Computed values

crystal & space group & theory & V/N [A^3/atom] \\
\hline
Pd8Hf & I4/mmm, no. 139 & r2SCAN & 15.3 \\